Simulation summary

We ran r2SCAN+rVV10 on the (110) surface plane of Bi<sub>3</sub>InS<sub>6</sub> (space group Cmc2<sub>1</sub>) (terminated by S over Bi) and found that its energy of filled surface states above the top of the valence band is 0.15 eV and its tensile surface stress τ averaged over in-plane directions is 0.1 N/m.